DFT results

A Bi antisite on the Y site in YBiO3 (No. 161) was studied in DFT-HSE06 (remark: further charges may be stable), where its (0/2+) defect level above the top of the valence band equals 1.27 eV and its (0/2+) defect level below the bottom of the conduction band equals 3.03 eV.
Within DFT-HSE06, Cr substituting for Si in α-quartz silica (No. 154) is found to have a (0/1+) defect level above the top of the valence band of 1.55 eV, a (0/1+) defect level below the bottom of the conduction band of 6.26 eV, a (1-/0) defect level above the top of the valence band of 4.63 eV, a (1-/0) defect level below the bottom of the conduction band of 3.18 eV, a (2-/1-) defect level above the top of the valence band of 7.29 eV and a (2-/1-) defect level below the bottom of the conduction band of 0.52 eV.
A vacant P site in ordered Ga0.875Al0.125P (No. 216) (16e (0.88, 0.88, 0.88)) was studied in DD-RSH-CAM (remark: further charges may be stable), where its (1+/3+) defect level above the top of the valence band equals 0.22 eV, its (1+/3+) defect level below the bottom of the conduction band equals 2.11 eV, its (0/1+) defect level above the top of the valence band equals 1.33 eV, its (0/1+) defect level below the bottom of the conduction band equals 1.00 eV, its (1-/0) defect level above the top of the valence band equals 1.38 eV and its (1-/0) defect level below the bottom of the conduction band equals 0.96 eV.
Within r²SCAN with HSE06 band edges, an O interstitial in AuAsO4 (No. 15) (remark: further charges may be stable) is found to have a (0/1+) defect level above the top of the valence band of 1.03 eV, a (0/1+) defect level below the bottom of the conduction band of 2.69 eV, a (1-/0) defect level above the top of the valence band of 2.88 eV and a (1-/0) defect level below the bottom of the conduction band of 0.84 eV.